MS0 run on C6H10Cl4N4Pt (space group P-1), at 2 GPa finished: theoretical band-gap energy = 2.7 eV
HSE run on CoGa3 (space group P42/mnm) finished: density of states N(E) averaged over approximately E_F ± 0.4 eV = 0.201 states/eV per atom
B1WC run on dry ice (CO2) finished: theoretical band-gap energy = 8.5 eV
PET-OMAD-S (machine-learned potential) run on PbCd4Se5 (space group I-4) finished: elastic tensor component C44 = 1.72 GPa, ν_H = 0.462, isotropic aggregate V_P = 2.998 km s⁻¹, transverse sound velocity v_t of the polycrystalline aggregate = 0.800 km s⁻¹, Θ_D (elastic) = 87.52 K
SCAN run on NbZrB2 (space group Amm2) finished: density of states N(E) averaged over approximately E_F ± 0.2 eV = 0.345 states/eV per atom, average electron speed at the Fermi level = 5.116 10⁵ m/s
LDA run on Mg3BN3 (space group P4/mmm), +2% biaxial strain in the (001) plane, other dimensions held finished: energy difference ΔE with respect to the unstrained lattice = 7.298 meV per atom, mean in-plane normal stress in the tension-positive convention = 5.827 GPa
SCAN run on L12 VCo3, +2% biaxial strain in the (111) plane finished: density of states N(E) averaged over approximately E_F ± 0.2 eV = 0.618 states/eV per atom, average electron speed at the Fermi level = 3.089 10⁵ m/s
rev-vdW-DF2 run on TiSn3SSe7 (space group P3m1) (remark: doubtful: it includes the strain energy of another functional's geometry) finished: ΔE_f = -0.5 eV atom⁻¹
mBEEF run on ordered Ni3Si0.5Ge0.5 (space group P4/mmm), P4/mmm order with 67% unlike pairs (remark: doubtful: it includes the strain energy of another functional's geometry) finished: energy relative to the ordered Fm-3m structure = -4.918 meV per atom
r²SCAN run on V3Se4 (space group P-1), +0.75% uniaxial strain along [001] (remark: doubtful: it relaxed to a cell whose proportions differ from the given one's by over 8%) finished: largest on-site spin moment = 2.369 μB, energy difference ΔE with respect to the unstrained lattice = 0.287 meV per atom, σ (uniaxial, tension positive) = 0.717 GPa
PET-MAD-S 1.6 (machine-learned potential) run on La2CuAu3In4 (space group P-4m2) finished: min. optical phonon freq. at Γ (imag. as negative) = -33.46 cm^-1
MACE-MPA-0 (machine-learned potential) run on FeRh4Zn2Sn (space group P4/mmm) finished: compression modulus = 179 GPa
rVV10 run on C21H12OTe2 (space group P2/c) (remark: doubtful: the cells may differ in a second way, such as a distortion that only some of them made, so their differences needn't come from the stated change; without LO-TO splitting) finished: highest phonon wavenumber at q = 0 (without LO–TO splitting) = 3114 cm^-1
GGA-PBEsol run on Cr4Al23 (space group P63/mmc) finished: min. optical phonon freq. at Γ (imag. as negative) = 66.69 cm^-1
SevenNet-0 (machine-learned potential) run on Re3Fe7Ni2Pd2 (space group P4mm) (remark: doubtful: it relaxed to a cell whose proportions differ from the given one's by over 8%; without LO-TO splitting) finished: highest phonon wavenumber at q = 0 (without LO–TO splitting) = 290 cm^-1
PET-OMat-S (machine-learned potential) run on Ru8Ge (space group I4/mmm) finished: compression modulus = 260 GPa